First-principles data

lanthanum rhodium zinc silicide LaRhZnSi2 in I-4m2 by r²SCAN => mean net atomic charge of La from Bader analysis 1.51 e, mean net atomic charge of Rh from Bader analysis -0.97 e, mean net atomic charge of Zn from Bader analysis 0.14 e, mean net atomic charge of Si from Bader analysis -0.34 e
lithium calcium yttrium selenide LiCa2YSe4 in P2/m by r2SCAN shifted to the HSE06 gap => calculated absorption edge offset above E_g 1.26 eV, optical absorption edge at 10 μm⁻¹ (direct transitions only) 3.55 eV, α at 589 nm (direct transitions only) 0.00 per μm, ideal solar cell efficiency for a 0.5 μm thick absorber with direct absorption only 2.9 %